Simulation summary

Task: estimate the scalar-relativistic ωB97M-V result for a free pair of neutral neon and bismuth atoms (lowest potential curve found, separated-atom asymptote set to zero) (remark: not checked against measurements).
Answer: interatomic potential at 0.6 Å 723.8 eV, interatomic potential at 0.7 Å 430.7 eV and interatomic potential at 0.8 Å 269.5 eV

Task: estimate the r²SCAN+rVV10 result for CF$_3$COOH adsorbate on the clean (0001) surface of cobalt (adsorbed without dissociation, 1.19/nm²).
Answer: deformation energy of the surface 0.17 eV, E(adsorbate in adsorbed geometry) − E(relaxed free adsorbate) 2.79 eV, E$_{int}$ between the deformed adsorbate and surface -3.96 eV and E$_c$^nl contribution to E$_{ads}$ -0.46 eV

Task: estimate the ωB97M-V//PBE0-D3(BJ) result for the gas-phase reaction SiMe3(NHEt) → SiHMe3 + HN=CHMe (remark: not checked against measurements).
Answer: enthalpy change of the reaction at 298 K 145.6 kJ mol⁻¹, ΔG$_{rxn}$ at 298 K and 1 bar 99 kJ mol⁻¹, ΔG$_{rxn}$ at 500 K and 1 bar 66 kJ mol⁻¹ and ΔG$_{rxn}$ at 700 K and 1 bar 33 kJ mol⁻¹

Task: estimate the RPBE result for Ti substituting for Si at the coincidence interface of C54 TiSi2(001) with Ru(0001) (one antisite atom per 0.79 nm², matched at 1:3 surface cells, rotated by 29.9°, Ru strained by 2% and 1.4%, with a the shortest axis and c the longest) (remark: the same calculation in r2SCAN missed its lab check; an idealized interface, with no sites tried inside the Ru; the conductor would break within itself first).
Answer: Rice–Wang ΔW$_{sep}$ per antisite atom, antisite on the TiSi$_2$ fracture surface (negative = embrittling) -0.75 eV